DFT results

Formula  System  Method  Remark  Result
amorphous InGaZnO4  O atom (bonded to 1 In, 2 Ga and 1 Zn; 2.55 Å from the defect) at an O vacancy holding one H (charge -1; as H on metal; the missing O was bonded to 2 Ga and 1 Zn; nearest metals Ga at 1.6 Å, Zn at 1.6 Å, Ga at 1.9 Å, Zn at 3.6 Å and Ga at 3.8 Å)  HSE06 on r²SCAN geometries  such values missed their lab check; a learned potential made the glass; metals trap two of the electrons, and in HSE06 such forms are almost never as stable as charge +1; includes a lasting rearrangement of the glass  NQCC C_Q for ¹⁷O 5.16 MHz
amorphous In2O3  O atom (bonded to 3 In at 2.12 to 2.16 Å), defect-free, quenched sample 3  LAK on r²SCAN geometries  such values missed their lab check; a learned potential made the glass  NQCC C_Q for ¹⁷O 2.46 MHz
amorphous In-Ga-O with In:Ga = 1:5  O atom (neighbours Ga at 1.87 Å (which has 4 O), Ga at 1.89 Å (4 O), In at 2.11 Å (5 O); 2.23 Å from the defect) at an O vacancy (charge 0; the missing O was bonded to 3 Ga; nearest metals Ga at 1.5 Å, Ga at 1.6 Å, Ga at 2.3 Å, In at 3.1 Å and Ga at 3.4 Å)  r2SCAN  such values missed their lab check; a learned potential made the glass  NQCC C_Q for ¹⁷O 5.66 MHz; electric-field-gradient (EFG) asymmetry η 0.71
amorphous In-Zn-O with In:Zn = 5:1  O atom (bonded to 4 In; to 3 In without the defect; 2.70 Å from the defect) at an O vacancy (charge +2; the missing O was bonded to 4 In; nearest metals In at 2.1 Å, In at 2.2 Å, In at 2.4 Å, In at 2.8 Å and In at 3.6 Å)  r2SCAN  such values missed their lab check; a learned potential made the glass  NQCC C_Q for ¹⁷O 4.05 MHz; electric-field-gradient (EFG) asymmetry η 0.74
amorphous indium gallium zinc oxide with an atomic ratio of In:Ga:Zn = 5:1:6  O atom (bonded to 1 In and 3 Zn; 2.70 Å from the defect) at interstitial H (charge -1; as a hydroxyl; nearest metals Zn at 2.4 Å, Zn at 2.5 Å, In at 2.6 Å, In at 2.6 Å and In at 3.1 Å)  LAK on r²SCAN geometries  such values missed their lab check; a learned potential made the glass; it may ionize in a larger cell; metals trap two of the electrons, and in HSE06 such forms are almost never as stable as charge +1; includes a lasting rearrangement of the glass  NQCC C_Q for ¹⁷O -1.77 MHz